Simulation summary

We ran HSE06 ΔSCF on r²SCAN+rVV10 geometries on a C atom (in a molecule with no bond to the surface; bonded to H, 2 C and Hf; one of 8 alike) of intact adsorbed Hf(MeCp)2Me(OMe) on amorphous SiO₂ bearing 4.1 OH groups per square nanometer (surface coverage 0.69 nm⁻²) (remark: not checked against measurements; one small patch, and a learned potential made the glass; the surface is metastable, as it has a lower form) and found that its core-level C 1s binding-energy shift (relative to C bonded to H, 2 C and Hf in gaseous Hf(MeCp)2Me(OMe), 1.41, 1.42 and 2.52 Å from its heavy neighbours) is 0.14 eV.
When a C atom (in C2H6Al; bonded to 3 H and Al; one of 2 alike) of reacted AlMe3 (split into C2H6AlCl (with Cl from the slab, with no bond to the surface) and CH3 (on Si)) on Cl–Si(111) (one Si–Cl bond per top-layer atom) (surface coverage 0.87 nm⁻²) is calculated with PBEsol ΔSCF on r²SCAN+rVV10 geometries (remark: not checked against measurements; other products may be lower), the C 1s core-electron binding energy shift (ΔCEBE) relative to C attached to 3 H and Al in an isolated Al(CH3)3 molecule is -0.81 eV.
When a C atom (in C6H16HfN2; bonded to 3 H and C; C-C 1.53 Å) of the adsorbed product of the step O-H* + O-Hf(NEtMe)3* → (O)2Hf(NEtMe)2* + HNEtMe (earlier: Hf(NEtMe)4 binds at O-H and loses NEtMe as HNEtMe) on hydroxylated monoclinic HfO₂ (1̄11) facet with 2.3 terminal OH and 2.3 μ-OH groups per nm² (surface coverage 0.76 nm⁻²) is calculated with PBEsol ΔSCF on r²SCAN+rVV10 geometries (remark: not checked against measurements; the product may have lower forms), the C 1s core-level shift (CLS) relative to the C atom with 3 H and one C as nearest neighbors in the free Hf(NEtMe)4 molecule is -0.62 eV.
We ran r²SCAN ΔSCF on r²SCAN+rVV10 geometries on a C atom (bonded to H, 2 C and Ru; C-C 1.42 to 1.51 Å, C-Ru 2.21 Å; one of 3 alike) of intact adsorbed (benzene)(1,3-cyclohexadiene)ruthenium on Ru(0001), with a quarter layer of O in hcp hollows (2×2) (coverage 0.99 per nm²) (remark: not checked against measurements; the hole is probably overscreened in this small cell) and found that its core-level C 1s binding-energy shift (relative to C bonded to H, 2 C and Ru in gaseous Ru(C6H6)(chd), 1.43, 1.52 and 2.16 Å from its heavy neighbours, after adding the adsorbate-free surface's work function) is 0.01 eV and its final-state (screening) part of the C 1s shift (relative to C bonded to H, 2 C and Ru in gaseous Ru(C6H6)(chd), 1.43, 1.52 and 2.16 Å from its heavy neighbours, after adding the adsorbate-free surface's work function) is -1.47 eV.
We ran PBEsol ΔSCF on r²SCAN+rVV10 geometries on a C atom (bonded to H and 2 C; one of 5 alike) of intact adsorbed benzaldehyde on amorphous Al₂O₃ bearing 7.2 OH groups per square nanometer (surface coverage 0.90 nm⁻²) (remark: not checked against measurements; one small patch, and a learned potential made the glass; the surface is metastable, as it has a lower form; less sure, as electrons probably drifted into a level that the hole pulls down) and found that its core-level C 1s binding-energy shift (relative to C bonded to H and 2 C in gaseous benzaldehyde, 1.39 and 1.39 Å from its heavy neighbours) is -0.20 eV.